First-principles data

According to GAM, a neutral Zr-on-Hf antisite (site 1 of 2) in Hf2ZrTaS8 [P2/m] (24-atom cell, from the pure elements) (remark: doubtful: it includes the strain energy of another functional's geometry) has a ΔE_f of 0.08 eV. At the HSE06 level, the V_{O} (q = 0) defect (site 2 of 3) in Sc₆O₅ [C2/m, no. 12] (33-atom supercell, O-rich conditions) (remark: doubtful: it includes the strain energy of another functional's geometry) shows a ΔE_f of 5.81 eV. According to PET-OMat-S (machine-learned potential), the Caᵢ (q = 0) defect in ordered Ba₀.₇₅Ca₀.₂₅ [Fm3̄m, no. 225] (32-atom supercell, Ba-rich conditions) has a ΔE_f of 1.27 eV. According to r2SCAN, the Hfᵢ (q = 0) defect in HfZr₂Pt₄Sb₄ [I4̄2m, no. 121] (supercell size: 33 atoms, reference: pure elements) has a ΔE_f of 0.97 eV. At the LDA level, a neutral Sb vacancy in Zr3Ni4Sb2As2 [Fmm2] (33-atom cell, from the pure elements) (remark: doubtful: it includes the strain energy of another functional's geometry) shows a ΔE_f of 4.88 eV. At the PBEsol level, the V_{Zn} (q = 0) defect in Zr₂AuZn [I4/mmm, no. 139] (supercell size: 32 atoms, reference: pure elements) shows a ΔE_f of 1.94 eV. According to PET-OMAD-S (machine-learned potential), the V_{Ge} (q = 0) defect (site 1 of 2) in Y₆Ge₃Se₂Te [C2/m, no. 12] (supercell size: 36 atoms, reference: pure elements) has a ΔE_f of 2.30 eV. According to r2SCAN, a neutral S vacancy in Pb6S2Se3Te [P-1] (36-atom cell, from the pure elements) has a ΔE_f of 2.48 eV.